When the reaction O-H* + RuCpEt(CO)2 → O-RuEt(CO)2* + CpH (RuCpEt(CO)2 = dicarbonyl(cyclopentadienyl)(ethyl)ruthenium) on β-Si₃N₄(0001) slab carrying 6.0 OH and 6.0 NH surface groups per nm² (1.50 nm² periodic slab model) is calculated with r2SCAN+rVV10 (remark: the slab has a lower form), the H-C distance at the transition state (a bond that the reaction forms) is 1.36 Å, the Ru-O distance at the transition state (a bond that the reaction forms) is 2.20 Å, the O-H distance at the transition state (a bond that the reaction breaks) is 1.26 Å and the lower bound on the transition state's imaginary frequency is 1039 cm-1.
When the reaction O-H* + Al(iBu)3 → O-Al(iBu)2* + isobutane (Al(iBu)3 = triisobutylaluminium) on OH-terminated amorphous SiO₂ (4.1 OH nm⁻²) (1.45 nm² periodic slab model) is calculated with r2SCAN+rVV10 (remark: one patch of a glass that a learned potential made; the reference surface relaxed to a lower form; the slab has a lower form), the H-C distance at the transition state (a bond that the reaction forms) is 1.51 Å, the Al-O distance at the transition state (a bond that the reaction forms) is 1.93 Å, the O-H distance at the transition state (a bond that the reaction breaks) is 1.12 Å, the Al-C distance at the transition state (a bond that the reaction breaks) is 2.11 Å, the lower bound on the transition state's imaginary frequency is 615 cm-1 and the zero-point correction to the transition-state energy (relative to the separated reactants) is -0.06 eV.
We ran r2SCAN+rVV10 on the reaction Si-H* + AlMe2Cl → Si-AlMeCl* + CH4 (ligand exchange on a hydrogen-ended surface) on Si(100)-(2×1):H (one H per dimer atom) (computational cell spanning 1.18 nm^2) and found that its H-C distance at the transition state (a bond that the reaction forms) is 1.54 Å, its Al-Si distance at the transition state (a bond that the reaction forms) is 2.62 Å, its Si-H distance at the transition state (a bond that the reaction breaks) is 1.88 Å, its Al-C distance at the transition state (a bond that the reaction breaks) is 2.09 Å and its lower bound on the transition state's imaginary frequency is 1149 cm-1.
We ran r2SCAN+rVV10 on the reaction O-H* + HfCp2Me2 → O-Hf(C5H5)2Me* + CH4 (HfCp2Me2 = bis(cyclopentadienyl)dimethylhafnium) on amorphous Ta2O5 with 4.7 OH per nm² (1.27 nm² cell) (remark: one patch of a glass that a learned potential made; the saddle covers only part of the step; the slab has a lower form) and found that its H-C distance at the transition state (a bond that the reaction forms) is 1.43 Å, its Hf-O distance at the transition state (a bond that the reaction forms) is 3.43 Å, its O-H distance at the transition state (a bond that the reaction breaks) is 1.19 Å, its Hf-C distance at the transition state (a bond that the reaction breaks) is 2.36 Å, its lower bound on the transition state's imaginary frequency is 897 cm-1 and its zero-point correction to the transition-state energy (relative to the separated reactants) is -0.03 eV.
We ran r2SCAN+rVV10 on the reaction O-H* + RuCpEt(CO)2 → O-RuEt(CO)2* + CpH (RuCpEt(CO)2 = dicarbonyl(cyclopentadienyl)(ethyl)ruthenium) on amorphous Al2O3 with 7.2 OH per nm² (1.11 nm² cell) (remark: one patch of a glass that a learned potential made; the slab has a lower form) and found that its H-C distance at the transition state (a bond that the reaction forms) is 1.37 Å, its Ru-O distance at the transition state (a bond that the reaction forms) is 2.98 Å, its O-H distance at the transition state (a bond that the reaction breaks) is 1.26 Å, its Ru-C distance at the transition state (a bond that the reaction breaks, shortest of 5) is 2.53 Å, its Ru-C distance at the transition state (a bond that the reaction breaks, longest of 5) is 3.65 Å and its lower bound on the transition state's imaginary frequency is 1040 cm-1.